First-principles data

A Ga atom (bonded to 4 O; 3.17 Å from the defect) at an O vacancy holding two H (charge 0; as two H on metals; the missing O was bonded to 2 In, 1 Ga and 1 Zn; nearest metals In at 2.1 Å, In at 2.1 Å, Ga at 2.3 Å, Zn at 2.8 Å and Ga at 3.3 Å) in amorphous In-Ga-Zn oxide (In:Ga:Zn = 3:1:2) was studied in LAK on r2SCAN geometries (remark: such values missed their lab check; a learned potential made the glass; includes a lasting rearrangement of the glass), where its quadrupole coupling C_Q of ⁷¹Ga equals -14.8 MHz.
A Na(B) center in cubic BAs was studied in r2SCAN with HSE06 band edges + a polaron self-interaction correction (remark: may be too deep; a charge may not be stable), where its transition level above valence band (-1/-2) equals 1.60 eV and its transition level below conduction band (-1/-2) equals 0.23 eV.
one F atom replacing one O atom in a-InGaZnO4 cooled at a rate of 270 K ps⁻¹ (original O-site coordination: 1 Ga + 3 Zn at 1.89, 2.04, 2.04 and 2.10 Å, respectively) was studied in HSE06 (relaxed in HSE06) (remark: a learned potential made the glass; not checked against measurements; one site in one model; may include the glass's own relaxation; includes a lasting rearrangement of the glass), where its transition level below conduction band (+1/-1) equals -0.64 eV.
Within LDA, Be-doped polar orthorhombic HfO2 (Pca2₁) with Be on 6.25% of cation sites and charge-compensating vacancies on 3.12% of O sites (σ = 0, single SQS configuration, Hf30Be2O62) (remark: not checked against measurements) is found to have a mean optical permittivity of 4.98.